Calculated properties

According to HSE06 hybrid DFT, interstitial N in monoclinic HfO2 (P21/c) (net spin 0 μB at charge +3 and 1 μB at charge +2) (remark: such values missed their lab check) has a Franck–Condon shift d$_{FC}$ in charge state +3, from the geometry of charge state +2 of 1.27 eV, a Huang–Rhys factor in charge state +3, starting from the geometry of charge state +2 of 31, an effective phonon energy at charge +3, +3/+2 configuration coordinate of 36 meV, a Franck–Condon shift d$_{FC}$ in charge state +2, from the geometry of charge state +3 of 1.40 eV, a Huang–Rhys factor in charge state +2, starting from the geometry of charge state +3 of 35 and an effective phonon energy at charge +2, +3/+2 configuration coordinate of 35 meV.